Computed values

ordered Ga$_{0.75}$Al$_{0.25}$P (P-43m, No. 215), Pt on the Ga site (Pt$_{Ga}$), an ordered alloy by r2SCAN (remark: this charge state isn't settled) → Bader charge on Pt for defect charge state q = +1 -0.24 e, Bader charge on Pt for defect charge state q = 0 -0.23 e, Bader charge on Pt for defect charge state q = -1 -0.31 e